Simulation summary

Calculations on ordered InP0.6As0.4 (I-4m2, tetragonal) with LDA (remark: doubtful: it includes the strain energy of another functional's geometry) yield a ΔEf of -0.18 eV atom⁻¹.
With PBEsol, we obtain for pyrochlore Re2Cd2O7 a ΔEf of -1.37 eV atom⁻¹.
Calculations on ScLa3O6 (R3, rhombohedral) with MACE-MPA-0 (machine-learned potential) yield a ΔEf of -3.52 eV atom⁻¹.
Calculations on Co2Ti3SiP2 (Cmcm, orthorhombic) with PBE yield a ΔEf of -0.97 eV atom⁻¹.
With r2SCAN, we obtain for B2CoNi (P4/mmm, tetragonal) (remark: doubtful: it includes the strain energy of another functional's geometry) a ΔEf of 0.05 eV atom⁻¹.
With PBEsol, we obtain for ordered Ta0.5Nb0.5P (P3m1, trigonal) a ΔEf of -0.14 eV atom⁻¹.
With PET-MAD-S 1.6+D3(BJ) (machine-learned potential), we obtain for ordered AlSe0.5S0.5 (P-6m2, hexagonal) (P-6m2 ordered phase, 0% dissimilar pairs) a ΔEf of -0.93 eV atom⁻¹.
With revPBE+D3(BJ), we obtain for SnPbRb2Br6 (P4/mmm, tetragonal) a ΔEf of -1.45 eV atom⁻¹.
With PET-OMat-S (machine-learned potential), we obtain for T2-Al2MgC2 (P-3m1, trigonal) a ΔEf of -0.11 eV atom⁻¹.
Calculations on RuCo2Si6 (Immm, orthorhombic) with PBE yield a ΔEf of -0.39 eV atom⁻¹.
With rSCAN, we obtain for SnSi3CGe3 (Pmm2) (remark: doubtful: it includes the strain energy of another functional's geometry) a ΔEf of 0.27 eV atom⁻¹.
Calculations on CdGe2Te3 (P-3m1, trigonal) with SevenNet-l3i5 (machine-learned potential) yield a ΔEf of -0.14 eV atom⁻¹.